With GGA-PBEsol, we obtain for tetragonal Sc<sub>2</sub>RuBi (space group P4/mmm, no. 123) (remark: without LO-TO splitting) a top zone-centre optical mode of 291 cm^-1.
With MACE-MPA-0 (machine-learned potential), we obtain for rhombohedral SrIrZnSn (space group R3m, no. 160) (remark: without LO-TO splitting) a top zone-centre optical mode of 176 cm^-1.